{"formula": "m-HfO2", "case": "La_Hf–Va_O center, charge -1, on the O site with 3 Hf at 2.04 to 2.14 Å, atom: Hf with 6 O at 2.03 to 2.28 Å, 2.2 Å from the defect", "xc": "r²SCAN", "remark": "the vacancy's electrons may be shared out unevenly", "QTAIM atomic charge of Hf in the ground state [e]": 2.19, "change in Hf Bader charge relative to the perfect crystal [e]": -0.46}